Sn$_4$CaTe$_5$ in I4/m, temperature: 600, bands: hse06, carriers: holes, doping: 19 by phonons at Γ and the response to a field (r2SCAN+rVV10) => effective polar phonon energy 15 meV
infinite-layer FeSrO$_2$ by r2SCAN+U => D$_{calc}$ 5.25 g/cm3, energy above the convex hull of competing phases 26 meV/atom
Ga$_2$Ru$_2$FeMn in P-3m1 by DFT-r2SCAN (remark: the magnetic order is undecided) => magnetic moment 0.0 Bohr magnetons per atom
Mg$_3$LiB$_8$C$_8$ in P2 by DFT-r2SCAN => D$_{calc}$ 2.31 g/cm3, cohesive energy (E$_{coh}$) 6.04 eV atom⁻¹, DOS at the Fermi level 0.209 per eV per atom
Y$_3$LaBaSi$_3$O$_{13}$ in P6$_3$ by DFT-r2SCAN => average volume per atom 13 A^3/atom
spinel zinc cobaltite, temperature: 300 by r2SCAN+U => largest eigenvalue of κ$_{lat}$ (r2SCAN+U, phonon BTE, T = 300 K) 61.52 W/(m·K), average κ$_L$ at room temperature without isotope scattering (r2SCAN+U, phonon BTE) 64.19 W/(m·K), relative weight of four-phonon processes in the scattering of heat-conducting phonons at room temperature (r2SCAN+U Boltzmann transport) 3.8 %, Λ$_{50}$ (r2SCAN+U phonon BTE, 300 K) 246.8 nm, BTE-calculated LTC along the a axis at room temperature using r2SCAN+U 61.52 W/(m·K), b-axis κ$_L$ at room temperature from the phonon BTE with r2SCAN+U 61.52 W/(m·K)
NaBa4Y2B8O18Cl3 in P42nm by DFT-r2SCAN => heat of formation -2.9 eV atom⁻¹
ordered Ba$_{0.5}$Sr$_{0.5}$In$_2$I$_4$ in I-4 by r2SCAN+rVV10 => modulus of rigidity (G) 7 GPa, modulus of elasticity in tension 18.9 GPa